Simulation summary

DFT (r2SCAN) gives (001) cleavage through a layer of substitutional Se on Si sites in MoSi2 (molybdenum disilicide) [I4/mmm] (C11b structure, 2.44 Se per nm² or 1 per 4 primitive cells of the plane, charge-neutral cell, cleaved between atomic planes 1.33 Å apart, Si-terminated on both sides) (remark: not checked against measurements) a W_sep(with Se) − W_sep(pure) per Se atom for rigid cleavage of -2.77 eV, a σ_max of the rigid traction–separation curve of 29.7 GPa and a relative change in peak traction with respect to the pure crystal of -16.1 %. rev-vdW-DF2 gives the reaction Zr(CH3CH(CH2)CH3)Cp2Cl* + H* → ZrCp2Cl* + CH3CH(CH3)CH3* on Al-terminated D023-ZrAl3(110) (remark: this method missed its lab check; the saddle is only one stage's, and another may be higher; DFT didn't follow the whole path) an activation barrier with respect to the separately adsorbed reactants of 1.31 eV. transition-state theory on r2SCAN+rVV10 predicts that a phosphorus adatom on silver (111) (remark: this method missed its lab check on barriers) has a Γ_hop per path in the easiest direction at 25 °C of 3.1e+10 s⁻¹ and a Γ_hop per path in the easiest direction at 100 °C of 8.4e+10 s⁻¹. HSE06 ΔSCF on r2SCAN+rVV10 geometries gives a C atom (in a molecule with no bond to the surface; bonded to 2 H, O and C; one of 2 alike) of intact adsorbed ethylene glycol on α-cristobalite SiO2(101) with 4.9 single silanols per nm² (coverage 0.61 per nm²) (remark: not checked against measurements) a core-level C 1s binding-energy shift (relative to C bonded to 2 H, O and C in gaseous glycol, a mean over 2 such atoms) of 0.17 eV. harmonic transition-state theory on RPBE//rev-vdW-DF2 gives cyclo[C(CH2CO)CHCHCHCH]* fragmentation to cyclo[C(CH2)CHCHCHCH]* + CO* on the (100) surface of iridium a 200 °C forward rate constant, log10(k/s⁻¹) of 8.0, a 300 °C forward rate constant, log10(k/s⁻¹) of 9.1, a 400 °C forward rate constant, log10(k/s⁻¹) of 9.9 and a log10 k_b (s⁻¹ per site, unit coverages) at 300 °C of -3.7. PW6B95-D3(BJ)//ωB97X-D3(BJ) predicts that the reactant complex of the gas-phase reaction CoCp2 + Si(OH)3(Si(OH)3) → Co(Si(OH)3)Cp + Si(OH)3(cyclo[CHCHCHCHCH]) (doublet; second reactant: a molecular model of an oxygen vacancy, which is an Si-Si bond; surface modeled: silica) (remark: not checked against measurements) has an enthalpy minus the summed enthalpies of the isolated reactants, all at 298 K of -29.0 kJ mol⁻¹. RPBE on rescaled rev-vdW-DF2 geometries gives out-diffusion of hydrogen at the (10-11) face of ruthenium (H coverage 1.5 nm⁻², lowest-energy subsurface site (depth ≤ 2.15 Å) → lowest-energy adsorption site) (remark: the same calculation in rev-vdW-DF2 missed its lab check) an overall classical barrier height (ZPE excluded) of 0.47 eV. RPBE on rescaled r2SCAN geometries predicts that the Ge_Si–O_Ni pair with O off-center in NiSi (nickel monosilicide) [Pnma] (MnP structure, 96-atom host supercell) (remark: not checked against measurements; may include binding to the vacancy beside O) has an E_bind for the most energetically favourable geometry found (positive if bound) of 0.278 eV. transition-state theory with Eckart tunneling on PBE0-D3(BJ)//ωB97X-D3(BJ) gives the gas-phase protolysis Zn(C2H5)(OH) + H2O → Zn(OH)2 + C2H6 (remark: the same calculation in ωB97M-V missed its lab check on rates) a log10 k_HPL at 100 °C (k in cm³/molecule/s) of -24.3, a log10 k_HPL at 200 °C (k in cm³/molecule/s) of -22.2, a log10 k_HPL at 300 °C (k in cm³/molecule/s) of -20.6 and a log10 k_HPL at 400 °C (k in cm³/molecule/s) of -19.5. DFT (r2SCAN) predicts that Os diffusion by exchange with a vacancy in TaSi2 (tantalum disilicide) [P6_222] (on the Ta sublattice, in a pair with one Ta vacancy) has a Bader atomic charge of osmium in the transition-state configuration of -1.08 e, a local magnetic moment on Os in the transition state of 0.01 μ_B, a saddle-point relaxation volume of -1.4 Å³, a shortest Os-Si interatomic distance at the saddle point of 2.53 Å and a shortest Os-Ta interatomic distance at the saddle point of 3.21 Å. rev-vdW-DF2 gives the reaction SiH3N(CH3)2* → SiH2N(CH3)2* + H* on Ru/Si-terminated CsCl-type RuSi(110) precovered with 7.2 Cl per nm² (0.97 nm² cell) (remark: this method missed its lab check on clean surfaces' barriers; the barrier may be too high, as the path starts above the reactants' lowest state; the surface itself rearranges; the layer rearranges into a higher form than its reference, and a lower one may exist) a saddle-point energy with respect to the gaseous reactant of -0.74 eV and a ΔΔE_TS (covered − clean, each vs. gas phase) of 1.23 eV. HSE06 ΔSCF predicts that an O atom (bonded to 2 Si at 1.62 to 1.63 Å with an angle of 143°; 5.2 Å from the defect's centre; 4.5 Å into the amorphous SiO2 from the other interface) at an O vacancy (charge 0; 4.6 Å into the amorphous SiO2 from the interface) in a stack of (100)-oriented orthorhombic Hf0.5Zr0.5O2 on amorphous SiO2 (remark: atoms' shifts narrowly missed their lab check; one small model of the interface; the alloy is an ordered stand-in; includes this model's interface dipole) has a ΔBE O 1s vs. the mean reference line in pristine orthorhombic Hf0.5Zr0.5O2 of 1.68 eV. hybrid DFT (HSE06) predicts that interstitial H near the interface of ZrO2/SiO2 on Si(001) (1.4 Å into the amorphous ZrO2 from interface 3, the second interface of SiO2 with ZrO2, bonded to 1 O at charge +1, bonded to 2 Zr at charge -1, Fermi level at the VBM of Si, against H2 molecules) (remark: one site in one model; not converged with the cell's size; not checked against measurements) has a formation energy for a defect charge of -1 of 0.62 eV. ωB97M-V//ωB97X-D3(BJ) gives the product complex of the gas-phase protolysis Cu(hfac)(cod) + HCl → Cu(cod)Cl + Hhfac (singlet; Hhfac: hexafluoroacetylacetone (enol), cod: 1,5-cyclooctadiene, hfac: hexafluoroacetylacetonate) (remark: not checked against measurements) an enthalpy minus the summed enthalpies of the isolated reactants, all at 298 K of -27.7 kJ mol⁻¹. r2SCAN on HSE06 geometries predicts that Ge on La's site next to N on O's site in hexagonal La2O3 [P-3m1] (charge +3, spin 1/2, on the O site with 4 La at a mean 2.39 Å, about C1 symmetry, nucleus: La with 6 O at 2.29 to 2.76 Å and 1 N at 2.71 Å, 2.71 Å from the atom with the most spin) has a site spin magnetisation (Voronoi-cell integration) of 0.003 electrons. DFT (r2SCAN) predicts that an O atom (bonded to 4 In; to 3 In and 1 Ga without the defect; 2.25 Å from the defect) at an O vacancy (charge +2; the missing O was bonded to 2 In and 1 Ga; nearest metals In at 2.0 Å, In at 2.3 Å, Ga at 2.5 Å, In at 3.1 Å and In at 3.4 Å) in amorphous indium gallium zinc oxide with an atomic ratio of In:Ga:Zn = 2:1:1 (remark: not checked against measurements; a learned potential made the glass; includes a lasting rearrangement of the glass; without the cell's charged background, about 0.2 eV higher per unit of positive charge; with the core hole its sign may differ) has an initial-state chemical shift of the O 1s binding energy from its mean in the defect-free film of 0.34 eV and a change in the atom's initial-state O 1s binding energy on introducing the defect of 0.28 eV. hybrid DFT (HSE06) predicts that a Mn atom occupying an Al lattice site in wurtzite aluminum nitride (charge +1, spin 3/2, about Cs symmetry, nucleus: Al with 4 N at 1.87 to 1.94 Å, 3.05 Å from the atom with the most spin, mean of 2 alike) (remark: the isotropic part lacks core polarization) has an aluminum-27 A-tensor principal value closest to zero of 2.66 MHz, an intermediate-magnitude principal value of the ²⁷Al hyperfine tensor of 2.86 MHz and a principal ²⁷Al hyperfine coupling of largest magnitude of 5.19 MHz. DFT-PBEsol gives the band of the antisymmetric Mo-O stretch of O bonded to Hf and Mo (2 modes per cell) at the reacting site before the step O-H* + O-MoO2Cl* → (O)2MoO2* + HCl (earlier: MoO2Cl2 binds at O-H and loses Cl as HCl) on (-111) facet of monoclinic HfO2 hydroxylated to 2.3 terminal and 2.3 bridging OH sites per nm² (1.3 nm² surface cell) (remark: not checked against measurements; other bonds also changed, which the equation doesn't show) an infrared intensity I_⊥ (per cell, field perpendicular to the surface plane) of 37 km/mol. PW6B95-D3(BJ)//ωB97X-D3(BJ) predicts that the homogeneous gas reaction in which ZrH2Cl2 and AlH3 swap ligands to yield ZrH3Cl and AlH2Cl (remark: not checked against measurements) has a ΔH_rxn at 298 K of 57.1 kJ mol⁻¹. hybrid DFT (HSE06) gives Al on Ti's site next to interstitial H in tetragonal SrTiO3 [I4/mcm] (charge +1, spin 1/2, about C1 symmetry, nucleus: Sr with 1 H at 2.44 Å and 11 O at 2.54 to 2.87 Å, 2.85 Å from the atom with the most spin) (remark: some of the distortion may be the host's own) a site spin magnetisation (Voronoi-cell integration) of -0.005 electrons, an atomic s spin population ρ_s (PAW sphere) of -0.003 electrons, a local p-channel spin population (PAW-sphere projection) of -0.001 electrons and an integrated d spin density inside the atomic PAW sphere of -0.003 electrons. transition-state theory on RPBE//r2SCAN+rVV10 gives the reaction GeH3CH3(g) → GeH2CH3* + H* (dissociative adsorption) at the two atoms of one dimer (bare Ge and bare Ge) on clean Ge(001)-(2×1) (2.56 nm² supercell) (remark: r2SCAN+rVV10 missed its lab check on barriers) a common logarithm of the barrier-crossing frequency per free site, in s⁻¹, from the gas at 1 Torr and 300 °C of -5.0, a common logarithm of the barrier-crossing frequency per free site, in s⁻¹, from the gas at 1 Torr and 400 °C of -4.0 and a common logarithm of the barrier-crossing frequency per free site, in s⁻¹, from the gas at 1 Torr and 500 °C of -3.2. binary-encounter-Bethe (BEB) theory on G0W0 levels//ωB97X-D3(BJ) gives gaseous VH(OEt)3 (name: triethoxohydridovanadium) (remark: not checked against measurements) a maximum total EI cross section of 27.4 Å² and an electron energy at the ionization cross section maximum of 80 eV. DFT (r2SCAN) predicts that NiAl (nickel monoaluminide) [Pm-3m] (constant hydrostatic P = −2 GPa, tension ∥ [100], other σ_ij relaxed, σ and ε referenced to the state under P alone) has a σ_true at 1% tensile strain of 1.02 GPa, a σ_true at 2.5% tensile strain of 2.28 GPa, a σ_true at 5% tensile strain of 4.20 GPa, a σ_true at 7.5% tensile strain of 5.75 GPa, a σ_true at 10% tensile strain of 6.89 GPa and a σ_true at 12.5% tensile strain of 8.01 GPa. RPBE at r2SCAN's lattice predicts that a B atom occupying a Mg lattice site paired with a Sc atom occupying a Mg lattice site in B1 magnesium oxide (charge 0, C1 symmetry, local vibrational mode: the 2nd highest of 2, an asymmetric O-B-O stretch) (remark: its lab check passed, but had no case like this) has a ν_harm of 746 cm⁻¹. ωB97X-D3(BJ) predicts that the transition state of the gas-phase abstraction Ir(Me-amd)(CO)2 + Cl → Ir(CH3NC(CH3)NCH2)(CO)2 + HCl (doublet path; Me-amd: N,N'-dimethylacetamidinate) has a net spin population on the first reactant fragment of 0.73. r2SCAN with a full core hole gives an O atom (neighbours Zn at 1.94 Å (which has 4 O), Zn at 1.95 Å (5 O), Zn at 1.96 Å (4 O), Zn at 2.02 Å (4 O)) in amorphous indium gallium zinc oxide with an atomic ratio of In:Ga:Zn = 2:1:2 (melt-quench model no. 5, without defects, 1 eV smearing, energy calibration from the experimental ZnO peak position) (remark: not checked against measurements; a learned potential made the glass) a cross section at the 1st of 2 maxima in the O K-edge NEXAFS spectrum of 1.32 Mb and an O K-edge absorption cross section at the 2nd of 2 peaks of 0.43 Mb. DFT-PBEsol gives O-deficient perovskite BaZrO3 with 1 O-site vacancy and 2 O-site N per 8 f.u. (most stable configuration found, fully relaxed, Pm symmetry, pseudocubic a ≤ b ≤ c, clamped single-domain values at 0 K) (remark: the same calculation in r2SCAN+rVV10 missed its lab check; a very soft mode makes the permittivity uncertain along one axis; functionals disagree on whether it's polar; the cell is polar, so this may be a frozen ferroelectric's response; its symmetry isn't settled) a mean static relative permittivity of 51.0, a lower bound on the static permittivity along a of 48, a static dielectric constant along b of 48.6 and a static dielectric tensor component ε_cc of 50.1. DFT (LDA) predicts that aluminum-doped wurtzite ZnO (8.33% of the cation sites) with 4.17% compensating cation vacancies (0 GPa, one Zn42Al4O48 quasirandom supercell, spatially uniform +P to −P switching through P6_3/mmc) (remark: not checked against measurements) has an activation barrier for ferroelectric switching of 90.5 meV per formula unit and an energy of the switched state referenced to the as-built state, dopants staying on the same sites of 0.1 meV per formula unit. r2SCAN+rVV10 predicts that silicon-doped wurtzite Zn0.67Mg0.33O (2.08% of the cation sites) with 2.08% compensating cation vacancies (fully relaxed, single Zn30Mg16SiO48 SQS) has an effective coordination number of Zn of 3.9, an average first-shell bond length of Zn of 1.966 Å, an effective coordination number of Mg of 4.0, an average first-shell bond length of Mg of 1.961 Å, an effective coordination number of Si of 4.0 and an average first-shell bond length of Si of 1.654 Å. RPBE//rev-vdW-DF2 predicts that the reaction Pt(CH3)3(Cp)* → Pt(CH3)3* + (Cp)* on Si-terminated PtSi(011) (axes b < a < c) precovered with 5.7 Cl per nm² (supercell area of 1.58 nm²) (remark: the surface itself rearranges; the layer rearranges into a higher form than its reference, and a lower one may exist; DFT didn't follow the whole path) has a saddle-point energy with respect to the gaseous reactant of 2.29 eV. harmonic transition-state theory on r2SCAN+rVV10//rev-vdW-DF2 gives the surface reaction CH3OH_ads → CH3O_ads + H_ads on Mo(321) with 9.0 × 10¹⁴ cm⁻² of preadsorbed CO (supercell area of 1.11 nm²) (remark: the same calculation in rev-vdW-DF2 missed its lab check on clean surfaces' barriers; the layer has a lower arrangement that the search missed; the layer rearranges into a higher form than its reference, and a lower one may exist; the search may have missed a lower arrangement of the layer) a 200 °C forward rate constant, log10(k/s⁻¹) of 6.4, a 300 °C forward rate constant, log10(k/s⁻¹) of 7.6 and a 400 °C forward rate constant, log10(k/s⁻¹) of 8.5. transition-state theory on ωB97M-V//r2SCAN+rVV10 gives the etch step (*C)2CF2 + H(g) → (*C)CHF2 + *C• (H• breaking the C-C back bond; once the site has reacted with 1 F2) on 2×1 dimer-reconstructed diamond(100) surface, one F per dimer atom (1.01 nm² supercell) (remark: r2SCAN+rVV10 missed its lab check on barriers; semilocal DFT tends to lower or remove radicals' barriers) a log10 of the gas-surface reaction rate per open site in s⁻¹ at 1 Torr and 25 °C, gas phase as the initial state of -26.1, a log10 of the gas-surface reaction rate per open site in s⁻¹ at 1 Torr and 250 °C, gas phase as the initial state of -12.8 and a log10 of the gas-surface reaction rate per open site in s⁻¹ at 1 Torr and 600 °C, gas phase as the initial state of -5.8.